1. RuSiTa (Pnma, #62): DFT-r2SCAN B0 260 GPa
2. Pt7Sr3Zn2 (R-3m, #166): DFT-r2SCAN B0 132 GPa
3. stannite Cu2FeS4Sn: DFT-r2SCAN B0 76 GPa
4. Ca3Co2O7 (Cc, #9): r2SCAN+U B0 135 GPa
5. CrV3O8 (Cm): r2SCAN+U B0 173 GPa
6. AuGe2LaMg (I-4m2, #119): DFT-r2SCAN B0 82 GPa
7. GaO (Imm2, #44): DFT-r2SCAN B0 76 GPa
8. Ge2LaRh3 (P6/mmm, #191): DFT-r2SCAN B0 164 GPa
9. Sc2GaAlC (P4/mmm): DFT-r2SCAN B0 116 GPa
10. As4GaNa3Sr3 (P6_3mc, #186): r2SCAN+rVV10 B0 38 GPa
11. CuSe4Zr2 (Fd-3m, #227): DFT-r2SCAN B0 80 GPa
12. Al3PdY4 (P4/mmm, #123): DFT-r2SCAN B0 72 GPa
13. La6Mg2CO (Fm-3m): DFT-r2SCAN B0 54 GPa
14. tusionite (B2MnO6Sn): r2SCAN+U B0 153 GPa
15. CaLaMnNbO6 (Pc): r2SCAN+U B0 150 GPa
16. GeLaRh (P2_1/c, #14): DFT-r2SCAN B0 80 GPa